[DD-RSH-CAM] 2H-MoS₂ in P6₃/mmc, P_{S} (remark: may be too deep; this method missed its lab check): E(−1/0) - E_VBM = 0.17 eV, E_CBM - E(−1/0) = 1.30 eV
[r2SCAN + spin-orbit coupling] Ti₂InN MAX phase, r2SCAN structure: specific Sharvin conductance, (0001) plane = 0.464 ×10¹⁵ S/m², specific Sharvin conductance, (10-10) plane = 0.408 ×10¹⁵ S/m², specific Sharvin conductance, (11-20) plane = 0.410 ×10¹⁵ S/m², specific Sharvin conductance, (10-11) plane = 0.415 ×10¹⁵ S/m²
[r2SCAN+rVV10] (Y_Zr, V_O) defect pair at the 180° domain wall parallel to (100) in the polar orthorhombic Pca2₁ phase of ZrO₂, with the tetragonal pattern reversed and the polar layers in register, charge +1, defect at (0, 0, 0) and (0.25, -0.25, -0.25) of the non-polar parent's cell, 3-fold O site, one defect per 51 Å² of wall (remark: not checked against measurements; uncorrected for its images' field, which can attract the wall): abs(ΔE) between the two domains = 0.101 eV
[r²SCAN] the asymmetric 61.9° grain boundary (1 -5 5)/(-7 -1 1) (Σ17) in fcc Al: largest void radius, taken to atomic centers with no atomic radius subtracted = 2.32 Å